Computed values

Calculations on InGa3AlSb5 in R3m (+1% biaxial strain in the (0001) plane) with DFT-LDA yield a calculated band gap of 0.0 eV.
With HSE06 hybrid DFT, we obtain for tetragonal Li₂Se₂V in P4̄m2, No. 115 (spins ferromagnetic) a largest spin moment on one atom of 2.609 μB.
Calculations on tetragonal Ba₂O₆TiZr in P4/mmm, No. 123 with LAK yield an electron effective mass of 0.70 m_e.
Calculations on rhombohedral CGe₄HfSi₄ in R3m, No. 160 (at 2.5 GPa) with GGA-PBEsol yield a density of states within about 0.2 eV of the Fermi level of 0.414 states/eV per atom.
With GGA-PBE, we obtain for cubic perovskite lead hafnate (at 3 GPa) a hole mass (harmonic mean over directions) of 0.456 m_e.
Calculations on fluorite-type silica with WC (remark: doubtful: it includes the strain energy of another functional's geometry) yield an energy relative to the P6222 structure of 859.5 meV/atom.
Calculations on hexagonal CoMnO₆Y₂ in P6̄m2, No. 187 (+2% biaxial strain in the (11-20) plane) with GGA-PBE (remark: not the ground state) yield a density of states within about 0.2 eV of the Fermi level of 0.411 states/eV per atom, a spin polarisation near the Fermi level of -66.56 % and a largest spin moment on one atom of 3.613 μB.
Calculations on anatase titanium dioxide in I4₁/amd, No. 141 with GW (G0W0 from PBEsol) yield a calculated smallest direct gap of 3.961 eV. Measurements on it find a smallest direct gap of 3.5 eV (anatase).